Calculated properties

According to HSE06, interstitial Ru in 4H-SiC [P63mc] (4H polytype, charge +1, spin 1/2, about Cs symmetry, nucleus: C with 4 Si at 1.86 to 1.98 Å and 1 Ru at 2.35 Å, 2.35 Å from the atom with the most spin) has a net spin on the atom (in its Voronoi cell) of 0.067 electrons, a net s spin on the atom (in its PAW sphere) of 0.005 electrons and a net p spin on the atom (in its PAW sphere) of 0.023 electrons.

According to DD-PBE0 on HSE06 geometries, the Y–W complex (Y_{Zr}–W_{Hf}) in ordered Hf0.5Zr0.5O2 [Pc, monoclinic] (polar orthorhombic phase, Hf and Zr in alternate (001) planes, charge -1, spin 1, about C1 symmetry, nucleus: W with 7 O at 1.96 to 2.28 Å, part of the defect and with the most spin) has a net spin on the atom (in its Voronoi cell) of 1.495 electrons.

According to HSE06, Nb on Hf's site next to Sn on Hf's site in monoclinic HfO2 [P21/c] (charge 0, spin 1/2, about C1 symmetry, nucleus: Nb with 7 O at 1.98 to 2.27 Å, part of the defect and with the most spin) has a net spin on the atom (in its Voronoi cell) of 0.761 electrons, a net s spin on the atom (in its PAW sphere) of 0.006 electrons, a net p spin on the atom (in its PAW sphere) of 0.007 electrons and a net d spin on the atom (in its PAW sphere) of 0.743 electrons.